Si at the Σ19 (116)[1-10] symmetric tilt grain boundary in bcc W, one solute atom per 0.62 nm² | DFT (PBEsol) (remark: the same calculation in r2SCAN missed its lab check) | segregation energy at the most stable site, relative to a substitutional site in bulk W (negative = favorable segregation): -2.07 eV